lutetium orthovanadate (LuVO4) (#125); r2SCAN meta-GGA; occupation n_5d per Lu atom: 1.1; centroid of the occupied Lu 5d PDOS (E_VBM = 0): -3.44 eV; occupation n_4f per Lu atom: 14; centroid of the occupied Lu 4f PDOS (E_VBM = 0): -2.17 eV; occupation n_3d per V atom: 2.9; centroid of the occupied V 3d PDOS (E_VBM = 0): -3.72 eV
F7HK3NbO (#15); r2SCAN meta-GGA; occupation n_1s per H atom: 0.3; centroid of the occupied H 1s PDOS (E_VBM = 0): -5.38 eV; occupation n_2p per F atom: 5.6; centroid of the occupied F 2p PDOS (E_VBM = 0): -2.09 eV
Mo2RuSi (Immm); r2SCAN meta-GGA; occupation n_4d per Mo atom: 5.3; DOS-weighted average of E − E_F over occupied Mo 4d states: -3.23 eV; occupation n_4d per Ru atom: 7.4; DOS-weighted average of E − E_F over occupied Ru 4d states: -3.26 eV; occupation n_3p per Si atom: 2.7; DOS-weighted average of E − E_F over occupied Si 3p states: -4.67 eV
Cu2Zn6Al (C2/m); r2SCAN meta-GGA; occupation n_3d per Cu atom: 9.8; DOS-weighted average of E − E_F over occupied Cu 3d states: -3.73 eV; occupation n_3d per Zn atom: 10; DOS-weighted average of E − E_F over occupied Zn 3d states: -8.06 eV; occupation n_3p per Al atom: 3.1; DOS-weighted average of E − E_F over occupied Al 3p states: -4.50 eV
C12H12N2O4 (#2); r2SCAN+rVV10; occupation n_2p per N atom: 3.6; centroid of the occupied N 2p PDOS (E_VBM = 0): -6.03 eV
Eu2NbO7Sc (#74); r2SCAN meta-GGA; occupation n_5d per Eu atom: 1.1; centroid of the occupied Eu 5d PDOS (E_VBM = 0): -3.23 eV; occupation n_4f per Eu atom: 6.2; centroid of the occupied Eu 4f PDOS (E_VBM = 0): -1.17 eV; occupation n_3d per Sc atom: 1.2; centroid of the occupied Sc 3d PDOS (E_VBM = 0): -2.83 eV
Am3O7U (#63); r2SCAN+U; occupation n_6d per U atom: 1.6; centroid of the occupied U 6d PDOS (E_VBM = 0): -5.60 eV; occupation n_5f per U atom: 2.6; centroid of the occupied U 5f PDOS (E_VBM = 0): -2.85 eV; occupation n_6d per Am atom: 1.1; centroid of the occupied Am 6d PDOS (E_VBM = 0): -4.79 eV
MoSn2 (#180); r2SCAN meta-GGA; occupation n_4d per Mo atom: 5.5; DOS-weighted average of E − E_F over occupied Mo 4d states: -2.26 eV; occupation n_5s per Sn atom: 1.4; DOS-weighted average of E − E_F over occupied Sn 5s states: -7.29 eV; occupation n_5p per Sn atom: 2.5; DOS-weighted average of E − E_F over occupied Sn 5p states: -3.21 eV
C4CdHgN4Se4 (#82); r2SCAN meta-GGA; occupation n_2p per N atom: 3.8; centroid of the occupied N 2p PDOS (E_VBM = 0): -3.98 eV; occupation n_4p per Se atom: 4.2; centroid of the occupied Se 4p PDOS (E_VBM = 0): -1.85 eV
GaNbZr2 (#123); r2SCAN meta-GGA; occupation n_4p per Ga atom: 2.4; DOS-weighted average of E − E_F over occupied Ga 4p states: -2.35 eV
GaPtRhSc (#119); r2SCAN meta-GGA; occupation n_4s per Ga atom: 1.2; DOS-weighted average of E − E_F over occupied Ga 4s states: -7.30 eV; occupation n_4p per Ga atom: 2.3; DOS-weighted average of E − E_F over occupied Ga 4p states: -3.82 eV
LaRh2In2 (P4/nmm); r2SCAN meta-GGA; occupation n_5s per In atom: 1.1; DOS-weighted average of E − E_F over occupied In 5s states: -5.99 eV; occupation n_5p per In atom: 1.9; DOS-weighted average of E − E_F over occupied In 5p states: -2.66 eV
Cl3GaHg (#4); r2SCAN+rVV10; occupation n_5d per Hg atom: 9.9; centroid of the occupied Hg 5d PDOS (E_VBM = 0): -5.13 eV; occupation n_4s per Ga atom: 1.1; centroid of the occupied Ga 4s PDOS (E_VBM = 0): -6.52 eV; occupation n_4p per Ga atom: 1.7; occupation n_3p per Cl atom: 5.4
Al2Au2Ni3 (#166); r2SCAN meta-GGA; occupation n_3d per Ni atom: 9.0; DOS-weighted average of E − E_F over occupied Ni 3d states: -1.82 eV; occupation n_5d per Au atom: 9.6; DOS-weighted average of E − E_F over occupied Au 5d states: -4.87 eV; occupation n_3p per Al atom: 2.4; DOS-weighted average of E − E_F over occupied Al 3p states: -4.20 eV
AgAlGa6 (#2); r2SCAN meta-GGA; occupation n_4d per Ag atom: 9.7; DOS-weighted average of E − E_F over occupied Ag 4d states: -5.58 eV; occupation n_4s per Ga atom: 1.2; DOS-weighted average of E − E_F over occupied Ga 4s states: -5.86 eV; occupation n_4p per Ga atom: 1.9; DOS-weighted average of E − E_F over occupied Ga 4p states: -3.77 eV
AgNbO6U (#163); r2SCAN meta-GGA; occupation n_4d per Nb atom: 2.5; centroid of the occupied Nb 4d PDOS (E_VBM = 0): -4.40 eV; occupation n_2p per O atom: 4.6; centroid of the occupied O 2p PDOS (E_VBM = 0): -3.24 eV
Er2O4SeSi (#57); r2SCAN meta-GGA; occupation n_4p per Se atom: 4.8; centroid of the occupied Se 4p PDOS (E_VBM = 0): -1.90 eV
Al3Ge9Y8 (#12); r2SCAN meta-GGA; occupation n_4p per Ge atom: 2.9; DOS-weighted average of E − E_F over occupied Ge 4p states: -2.77 eV
Ba3Pb2PaO9 (P-3m1); r2SCAN meta-GGA; occupation n_5p per Ba atom: 5.9; DOS-weighted average of E − E_F over occupied Ba 5p states: -13.55 eV; occupation n_6s per Pb atom: 1.1; DOS-weighted average of E − E_F over occupied Pb 6s states: -7.92 eV; occupation n_6p per Pb atom: 0.9; DOS-weighted average of E − E_F over occupied Pb 6p states: -5.20 eV
Bi2Cs4S5 (#8); r2SCAN+rVV10; occupation n_5p per Cs atom: 6.0; centroid of the occupied Cs 5p PDOS (E_VBM = 0): -7.74 eV; occupation n_6s per Bi atom: 1.8; centroid of the occupied Bi 6s PDOS (E_VBM = 0): -10.16 eV; occupation n_6p per Bi atom: 2.5; occupation n_3p per S atom: 4.9
La3Rh7As4 (C2/m); r2SCAN meta-GGA; occupation n_5d per La atom: 2.2; DOS-weighted average of E − E_F over occupied La 5d states: -3.00 eV; occupation n_4f per La atom: 0.2; DOS-weighted average of E − E_F over occupied La 4f states: -2.07 eV; occupation n_4d per Rh atom: 8.3; DOS-weighted average of E − E_F over occupied Rh 4d states: -2.48 eV
AsGe2Ni8 (#71); r2SCAN meta-GGA; occupation n_3d per Ni atom: 8.9; DOS-weighted average of E − E_F over occupied Ni 3d states: -2.02 eV; occupation n_4s per Ge atom: 1.4; DOS-weighted average of E − E_F over occupied Ge 4s states: -10.20 eV; occupation n_4p per Ge atom: 3.2; DOS-weighted average of E − E_F over occupied Ge 4p states: -4.72 eV
AlIr2Ta (#123); r2SCAN meta-GGA; occupation n_5d per Ir atom: 8.0; DOS-weighted average of E − E_F over occupied Ir 5d states: -3.40 eV; occupation n_5d per Ta atom: 3.9; DOS-weighted average of E − E_F over occupied Ta 5d states: -2.94 eV; occupation n_3p per Al atom: 2.3; DOS-weighted average of E − E_F over occupied Al 3p states: -4.81 eV
FeGa2Pd4Zn (#123); r2SCAN meta-GGA; occupation n_3d per Fe atom: 6.5; DOS-weighted average of E − E_F over occupied Fe 3d states: -3.47 eV; occupation n_4d per Pd atom: 9.4; DOS-weighted average of E − E_F over occupied Pd 4d states: -3.71 eV; occupation n_3d per Zn atom: 10; DOS-weighted average of E − E_F over occupied Zn 3d states: -7.77 eV
Ta13W3 (#38); r2SCAN meta-GGA; occupation n_5d per Ta atom: 4.0; DOS-weighted average of E − E_F over occupied Ta 5d states: -1.82 eV; occupation n_5d per W atom: 5.0; DOS-weighted average of E − E_F over occupied W 5d states: -2.08 eV
Ca8Ga2In (#71); r2SCAN meta-GGA; occupation n_5s per In atom: 1.6; DOS-weighted average of E − E_F over occupied In 5s states: -5.26 eV; occupation n_5p per In atom: 4.0; DOS-weighted average of E − E_F over occupied In 5p states: -1.22 eV; occupation n_4s per Ga atom: 1.6; DOS-weighted average of E − E_F over occupied Ga 4s states: -5.81 eV
IrPd3Sc2Si4 (#115); r2SCAN meta-GGA; occupation n_3d per Sc atom: 1.8; DOS-weighted average of E − E_F over occupied Sc 3d states: -2.12 eV; occupation n_4d per Pd atom: 9.2; DOS-weighted average of E − E_F over occupied Pd 4d states: -4.67 eV; occupation n_5d per Ir atom: 8.1; DOS-weighted average of E − E_F over occupied Ir 5d states: -3.68 eV
O4PSn (#12); r2SCAN meta-GGA; occupation n_2p per O atom: 5.0; centroid of the occupied O 2p PDOS (E_VBM = 0): -3.44 eV
Al3Pd2Sr3 (#62); r2SCAN meta-GGA; occupation n_4d per Pd atom: 9.4; DOS-weighted average of E − E_F over occupied Pd 4d states: -3.42 eV; occupation n_3p per Al atom: 2.5; DOS-weighted average of E − E_F over occupied Al 3p states: -1.86 eV
BiO8RbSe2 (#148); r2SCAN meta-GGA; occupation n_4p per Rb atom: 6.0; centroid of the occupied Rb 4p PDOS (E_VBM = 0): -8.11 eV; occupation n_6s per Bi atom: 1.9; centroid of the occupied Bi 6s PDOS (E_VBM = 0): -7.79 eV; occupation n_6p per Bi atom: 1.1; centroid of the occupied Bi 6p PDOS (E_VBM = 0): -4.38 eV
Heusler Au2InTh; r2SCAN meta-GGA; occupation n_5s per In atom: 1.3; DOS-weighted average of E − E_F over occupied In 5s states: -5.69 eV; occupation n_5p per In atom: 2.3; DOS-weighted average of E − E_F over occupied In 5p states: -2.87 eV
U2Ru2Sn (P4/mbm); r2SCAN meta-GGA; occupation n_5s per Sn atom: 1.2; DOS-weighted average of E − E_F over occupied Sn 5s states: -7.75 eV; occupation n_5p per Sn atom: 2.4; DOS-weighted average of E − E_F over occupied Sn 5p states: -2.98 eV